PBEsol run on Ni2CuGa3 (P-3m1), on the lattice of Ni2CuAl3 finished: calculated band gap = 0.0 eV
r2SCAN run on TaNb3N4O4 (Cm) finished: highest zone-centre vibration of the computed cell = 935.9 cm⁻¹, energy of mixing from TaNO and NbNO in the C2/m structure = 5.000 meV/atom